Simulation summary

According to r2SCAN+rVV10 with HSE06 band edges, TaO2(110) on top of Te(10-10) (remark: this method failed a lab check: a barrier's change between two metals on one substrate) has a Φ_Bn of 0.48 eV and a Φ_Bp of -0.07 eV. At the DFT-r2SCAN level, the RhPb/4H-SiC(0001) contact shows a γ_int of 0.88 J/m². According to r2SCAN+rVV10 with HSE06 band edges, the HfS3(001)/CdZnTe2(112) [zincblende (110)] heterojunction has a barrier height for holes going from the film to the substrate of -1.29 eV and a barrier height for electrons going from the substrate to the film of -0.89 eV. According to DFT-r2SCAN, O as an interstitial at the interface of NiGe(101) on Ge(111) (0.9×10¹⁴ per cm²) (remark: another sort of site lies lower; an idealized interface; this method failed its lab check) has a solute segregation energy ΔE_seg referenced to a bulk-like site in Ge of -0.85 eV and an interfacial segregation energy relative to bulk NiGe of -1.91 eV.